DFT results

Task: estimate the DFT-r2SCAN result for Ir3Si2 in P-3m1.
Answer: ρλ along the c-axis 15.26 10⁻¹⁶ Ω m²

Task: estimate the DFT-r2SCAN result for rhombohedral CaCu₂Sn in R-3m, rhombohedral (cell parameters taken from CaPd₂Sn).
Answer: ρλ along the c-axis 62.80 10⁻¹⁶ Ω m²

Q: What does DFT-PBEsol give for rhombohedral Ti₂ZnGa₃ in R-3m, rhombohedral (cell parameters taken from Zr₂ZnGa₃)?
A: The ρλ along the c-axis is 24.04 10⁻¹⁶ Ω m².

Q: What does DFT-PBEsol give for rhombohedral V₄Nb in R-3m, rhombohedral?
A: The ρλ along the c-axis is 4.668 10⁻¹⁶ Ω m², the ν_H is 0.420, the polycrystalline longitudinal elastic wave velocity v_l is 5.739 km/s, the polycrystalline transverse sound velocity is 2.125 km/s and the elastic Debye temperature θ_D is 298.8 K.